Calculated properties

orthorhombic W3MoS8 (Pmm2), (010) plane strained biaxially by -3.6% by LDA -> energy relative to the unstrained cell 46.17 meV/atom, mean in-plane stress, positive in tension -12.94 GPa